Compound  Symmetry  System  Theory  Remark  Result
wurtzite-structure AlN containing 12.5 at.% lithium and 25 at.% hafnium relative to total cations  -  zero pressure, one Al30Hf12Li6N48 SQS, single-domain state  hybrid DFT (HSE06)  not checked against measurements  elastic tensor component C11 281 GPa; elastic tensor component C12 131 GPa; elastic tensor component C13 121 GPa; elastic tensor component C33 157 GPa; elastic tensor component C44 106 GPa
amorphous indium gallium zinc oxide with an atomic ratio of In:Ga:Zn = 2:1:1  -  O atom (bonded to 1 Ga and 3 Zn; 3.74 Å from the defect) at an O vacancy holding one H (charge -1; as H on metal; the missing O was bonded to 1 In, 1 Ga and 1 Zn; nearest metals Zn at 1.9 Å, In at 2.2 Å, Ga at 2.4 Å, Ga at 3.0 Å and Ga at 3.4 Å)  HSE06 on r²SCAN geometries  such values missed their lab check; a learned potential made the glass; metals trap two of the electrons, and in HSE06 such forms are almost never as stable as charge +1; includes a lasting rearrangement of the glass  C_Q(¹⁷O) 4.16 MHz
W(110)/wz-Al0.75Sc0.25N(0001)/W(110) heterostructure under short-circuit conditions  -  8 cation monolayers, alloy ordered with zigzag chains of the minor cation, misfit taken up by straining the bcc W, atomically abrupt interfaces, no domain walls  LDA on r²SCAN+rVV10 geometries  the same calculation in r2SCAN+rVV10 missed its lab check; the electrode is strained by up to 6.7%; includes any change in the interface's bonding  Δφ_Bn on switching P from pointing toward the electrode to pointing away from it -0.81 eV
amorphous Al2O3 network  -  reaction Al-O + H2 → Al-H + H-O of one molecule with one Al-O bond, one site selected for a low-lying transition state and product, d(Al–O) = 1.83 Å, ∠Al–O–Al = 118° and 148° involving this bond, attacked Al with 5 O neighbors, leaving O with 3 Al  rev-vdW-DF2 on r²SCAN+rVV10 geometries  not checked against measurements; a learned potential made the glass; other bonds change too; the search is unsure in glasses with a metal; includes a lasting rearrangement of the glass  energy of the pre-reaction complex relative to the gas-phase molecule and the bare glass 0.31 eV
near-interface N vacancy with incorporated F in the Si3N4/Si(001) stack  -  d_int = 0.1 Å (in Si, from interface #1)  DFT (r2SCAN)  one site in one model; shallow levels aren't counted  stable charge state throughout the Si band gap 0.00 e
tetragonal ZrO2  -  cadmium replacing zirconium (Cd_Zr)  DFT (r2SCAN)  -  Bader charge on Cd for defect charge state q = 0 1.37 e; Bader charge on Cd for defect charge state q = -2 1.37 e
the reaction H2O* → OH* + H* on Mo(110) precovered with 8.0 O per nm²  -  1.12 nm² cell  harmonic transition-state theory on r²SCAN+rVV10//rev-vdW-DF2  the same calculation in rev-vdW-DF2 missed its lab check on clean surfaces' barriers; the barrier may be too high, as the path starts above the reactants' lowest state; any barrier to entering the layer is left out  log10(reaction probability per collision from the gas) at 300 °C, site blocking by the layer ignored -1.1
the reaction Al(CH3)3Cl* → Al(CH3)3* + Cl* on Al-terminated Al3Ti(110)  -  -  harmonic transition-state theory on rev-vdW-DF2  this method missed its lab check on barriers; only an estimate, as no saddle converged  log10(k_1/s⁻¹), forward step, T = 200 °C 11.2; log10(k_1/s⁻¹), forward step, T = 300 °C 11.7; log10(k_1/s⁻¹), forward step, T = 400 °C 12.0; log₁₀(k_−1/s⁻¹), reverse step, per site with θ = 1 for each reacting adsorbate, T = 300 °C 10.1
amorphous In-Ga oxide (In:Ga = 2:1)  -  O atom (bonded to 2 In and 1 Ga at 1.84 to 2.19 Å), defect-free, quenched sample 1  LAK on r²SCAN geometries  such values missed their lab check; a learned potential made the glass  C_Q(¹⁷O) 4.94 MHz
gaseous Hf(SH)4  -  name: tetrakis(sulfanyl)hafnium  binary-encounter-Bethe (BEB) theory on Hartree-Fock orbitals with an ωB97M-V threshold  not checked against measurements; Hartree-Fock's electronic state may differ from DFT's  total electron-impact ionization cross section at 10 eV 0.0143 Å²; total electron-impact ionization cross section at 12 eV 1.00 Å²; total electron-impact ionization cross section at 15 eV 3.97 Å²; total electron-impact ionization cross section at 20 eV 9.04 Å²; total electron-impact ionization cross section at 30 eV 15.0 Å²; total electron-impact ionization cross section at 50 eV 18.9 Å²
bare W(110)  -  reaction [S]* + AlMe2(OiPr) → Me* + [S]AlMe(OiPr)* (AlMe2(OiPr) = isopropoxodimethylaluminium) at a full inhibitor layer of butanethiol (bound by BuSH → C4H9* + S* + ½ H2; 2.7 per nm²), 1.48 nm² cell  rev-vdW-DF2//r²SCAN+rVV10  not checked against measurements  reaction energy from the separated reactants to the adsorbed products 0.26 eV
the gas-phase dissociative electron attachment e⁻ + ZnH(hmds) → Zn(hmds)⁻ + H  -  hmds: bis(trimethylsilyl)amido  B2GP-PLYP-D3(BJ)//ωB97X-D3(BJ)  not checked against measurements  thermochemical threshold at 0 K 1.65 eV
Rh(PF3) adsorbed on Rh(111)  -  -  rev-vdW-DF2  this method missed its lab check; some starts fell apart, so it may be short-lived  E_f (vs. Rh(s), HF(g), PH3(g), H2(g)) -1.58 eV
amorphous form of InGaZnO4  -  O atom (neighbours Zn at 1.90 Å (which has 4 O), Zn at 1.97 Å (5 O), In at 2.11 Å (6 O), Zn at 2.26 Å (5 O)), quenched, defect-free, sample ID 3  r²SCAN ΔSCF  not checked against measurements; a learned potential made the glass  O 1s core-level shift (CLS) from the mean O binding energy in the pristine film -0.75 eV
Al  Fm-3m, #225  under uniaxial tension along [111], all other stress components relaxed  DFT (r2SCAN)  past the first instability in r2SCAN  true tensile stress at 17.5% strain 11.8 GPa; true tensile stress at 20% strain 12.2 GPa; true tensile stress at 22.5% strain 12.4 GPa; true tensile stress at 25% strain 12.3 GPa; true tensile stress at 27.5% strain 12.2 GPa; true tensile stress at 30% strain 11.9 GPa
vacant O site near the interface of orthorhombic-phase Hf0.5Zr0.5O2(100) on amorphous SiO2  -  1.8 Å into the orthorhombic Hf0.5Zr0.5O2 from interface 2, total charge +1, reaction: H in the O vacancy → the vacancy + H on a nearby anion  HISS + transition-state theory with a kT/h prefactor  one path at one site in one model; an end point may not be fully relaxed; may include a change elsewhere in the stack; not checked against measurements  log10(k_reverse [s⁻¹]) at 125 °C, incl. ZPE 1.0; log10(k_reverse [s⁻¹]) at 400 °C, incl. ZPE 6.1
gaseous germanium tetraiodide (GeI4)  -  Ge atom (bonded to 4 I), single molecule in vacuum  RPBE ΔSCF on r²SCAN+rVV10 geometries  a 3p hole stands in for the 3d one  Ge 3d5/2 photoelectron peak position on a vacuum-referenced binding-energy scale calibrated with one experimental line 37.84 eV; Ge 3d5/2 chemical shift referenced to the germanium atom bonded to 4 H in the free GeH4 molecule 0.99 eV
CsCl-type CaHg  Pm-3m, #221  r2SCAN-relaxed structure  LAK  -  v_F (Fermi-surface average) 9.62 ×10⁵ m/s
the reaction SiF3I* → SiF2I* + F* on Si-terminated tetragonal WSi2(112)  -  -  rev-vdW-DF2  not checked against measurements  reaction energy with each species adsorbed separately -1.16 eV
amorphous Si3N4 with 4.3×10¹⁴ cm⁻² NH2 and 4.3×10¹⁴ cm⁻² NH  -  reaction Ru(C6H6)(chd) → Ru(C6H6)* + chd (Ru(C6H6)(chd) = (benzene)(1,3-cyclohexadiene)ruthenium) at a full inhibitor layer of acetic acid (bound by AcOH + NH2* → C2H3O2* + NH3; 4.3 per nm²), less one molecule per cell,, 1.16 nm² supercell, gas pressure 10 Pa  transition-state theory on r²SCAN+rVV10  not checked against measurements; from a constrained structure, not a true saddle; its edge-sharing tetrahedra may be unusually reactive; one patch of a glass that a learned potential made; the constraint may raise the top; the slab has a lower form; with estimated vibrations  log10 of the prefactor of the reaction from the adsorbed state in s⁻¹ at 250 °C 13.3; log10 of the rate constant from the adsorbed state in s⁻¹ at 250 °C -20.1
O2 adsorbed on Ru(0001) precovered with 1.3 chd per nm²  -  1.59 nm² cell, chd: 1,3-cyclohexadiene  optB88-vdW//rev-vdW-DF2  the same calculation in rev-vdW-DF2 missed its lab check on clean surfaces; an adsorbed state may be short-lived; the search may have missed a lower arrangement of the layer  adsorption energy (negative values indicate binding) -2.39 eV
the gas-phase dissociative electron attachment e⁻ + ReOCl2 → ReOCl + Cl⁻  -  -  CCSD(T)//ωB97X-D3(BJ)  not checked against measurements; some of this molecule's thresholds have a large triples correction  thermochemical threshold at 0 K 0.73 eV
Ba-doped tetragonal (P42/nmc) ZrO2 with Ba on 3.12% of cation sites and compensating vacancies on 1.56% of O sites  -  unstressed, disorder represented by a single Zr31BaO63 quasirandom cell  DFT-PBEsol  not checked against measurements  shortest axis of the pseudocubic unit cell 5.095 Å; intermediate edge length of the pseudocubic cell 5.095 Å; longest pseudocubic lattice constant 5.195 Å
gas-phase reaction BH2(OEt) → BH + EtOH  -  -  ωB97M(2)//PBE0-D3(BJ)  not checked against measurements; the saddle lies below the separated products  Δ‡H at 298 K (one step) 462.2 kJ mol⁻¹
anatase TiO2  I41/amd, #141  gadolinium replacing titanium (Gd_Ti)  DD-RSH-CAM  this method missed its lab check on levels  ZPL of the conduction-band-to-defect transition (initial charge state 0) 2.84 eV; lattice reorganization energy λ (e⁻ capture, initial q = 0) 1.64 eV; mean phonon energy ħω for electron capture at q = 0 56 meV; lower-bound estimate of the Huang–Rhys parameter S for electron trapping in charge state 0 29.4; classical activation energy for non-radiative electron capture by a centre of charge 0 0.22 eV; emission peak energy for radiative electron capture in charge state 0 1.20 eV
gaseous Hf(tBu)(OMe)3⁺  -  doublet, cation of: (tert-butyl)trimethoxohafnium  ωB97X-D3(BJ)  -  Hf partial atomic charge (Hirshfeld) 0.88 e; net Hirshfeld charge on the tert-butyl fragment 0.49 e; partial charge on each coordinated methoxy group in the Hirshfeld scheme -0.12 e; Hirshfeld spin population ρ_spin(Hf) 0.16; Hirshfeld spin population on the tert-butyl ligand 0.83; integrated Hirshfeld spin density on each methoxo ligand 0.01
zinc-blende GaP  F-43m  F on P's site, charge +2, F relaxed off the site  hybrid DFT (HSE06)  -  on-site spring constant k_min of fluorine in the most compliant direction 2.0 eV/Å²; intermediate principal on-site spring constant k_mid of fluorine 3.3 eV/Å²; F self-force constant along the stiffest principal axis 4.6 eV/Å²
wurtzite AlN with Ca on 8.33% of the cation sites and Si on 8.33% of the cation sites  -  (0001) film at +3% biaxial strain, one quasi-random Al40Ca4Si4N48 cell, uniform polarization reversal through the layered hexagonal structure  HSE06 on r²SCAN+rVV10 geometries  -  theoretical bandgap (at the transition state) 4.22 eV
gas-phase reaction GeF4(OH2) → GeF4 + H2O  -  -  PBE0-D3(BJ)  not checked against measurements  reaction enthalpy for bond cleavage at 298 K 27.3 kJ mol⁻¹; molar reaction entropy Δ_rS_m at 298 K and 1 bar 117 J/(mol K)
wurtzite-structure GaN containing 6.25 at.% zinc and 2.08 at.% tungsten relative to total cations  -  unstressed, disorder represented by a single Ga44Zn3WN48 quasirandom cell  DFT-PBEsol  not checked against measurements  static dielectric constant perpendicular to c at fixed strain 10.73; c-axis static dielectric constant, strain-clamped 12.32
diamond (C)  -  substitutional aluminum impurity (Al_C), overall spin moment 1 μB when the defect charge is 0, 0 μB when it is -1  HISS  -  ΔQ (0/-1) 0.41 amu^½ Å; maximum atomic displacement between charge states 0 and -1 0.06 Å
gas-phase reaction P(NMe2)2 → P(NMe2) + NMe2  -  -  a collision-limit estimate on ωB97M-V//PBE0-D3(BJ)  not checked against measurements  upper-bound log10 k(p→∞) at 200 °C, with k in s⁻¹ -10.8; upper-bound log10 k(p→∞) at 300 °C, with k in s⁻¹ -5.7; upper-bound log10 k(p→∞) at 400 °C, with k in s⁻¹ -2.1